Simulation summary

When delafossite NdCuO$_2$ is calculated with a learned potential, on slabs that it relaxed and DFT didn't, the ⟨γ⟩_Wulff (MLIP-relaxed slabs, not DFT-relaxed) is 0.82 J/m2, the relative area of the predominant {hkl} family on the equilibrium crystal shape (ECS), from MLIP-optimized slabs without DFT reoptimization is 84 %, the equilibrium morphology flatness from MLFF-optimised slabs without DFT re-optimisation is 1, the elongation of the Wulff construction from slabs optimized with a machine learning interatomic potential but not with DFT is 1.51 and the Wulff shape sphericity (MLIP-relaxed slabs, no DFT relaxation) is 0.84. When Zr$_2$CH (space group P3m1) (face: (0 0 1)) is calculated with a learned potential, on slabs that it relaxed and DFT didn't, the ⟨γ⟩_Wulff (MLIP-relaxed slabs, not DFT-relaxed) is 1.89 J/m2, the relative area of the predominant {hkl} family on the equilibrium crystal shape (ECS), from MLIP-optimized slabs without DFT reoptimization is 67 %, the equilibrium morphology flatness from MLFF-optimised slabs without DFT re-optimisation is 1.4, the elongation of the Wulff construction from slabs optimized with a machine learning interatomic potential but not with DFT is 1, the Wulff shape sphericity (MLIP-relaxed slabs, no DFT relaxation) is 0.85 and the area fraction of {001} facets in the Wulff shape (MLIP-relaxed slabs, no DFT relaxation) is 28 %. We ran a learned potential, on slabs that it relaxed and DFT didn't on La$_2$TeF$_4$ (space group R$\bar{3}$m) and found that its ⟨γ⟩_Wulff (MLIP-relaxed slabs, not DFT-relaxed) is 0.75 J/m2, its relative area of the predominant {hkl} family on the equilibrium crystal shape (ECS), from MLIP-optimized slabs without DFT reoptimization is 48 %, its equilibrium morphology flatness from MLFF-optimised slabs without DFT re-optimisation is 1, its elongation of the Wulff construction from slabs optimized with a machine learning interatomic potential but not with DFT is 1.19 and its Wulff shape sphericity (MLIP-relaxed slabs, no DFT relaxation) is 0.93. We ran a learned potential, on slabs that it relaxed and DFT didn't on ZnO (space group P63mc) and found that its ⟨γ⟩_Wulff (MLIP-relaxed slabs, not DFT-relaxed) is 1.61 J/m2, its relative area of the predominant {hkl} family on the equilibrium crystal shape (ECS), from MLIP-optimized slabs without DFT reoptimization is 36 %, its equilibrium morphology flatness from MLFF-optimised slabs without DFT re-optimisation is 1, its elongation of the Wulff construction from slabs optimized with a machine learning interatomic potential but not with DFT is 2.09 and its Wulff shape sphericity (MLIP-relaxed slabs, no DFT relaxation) is 0.89.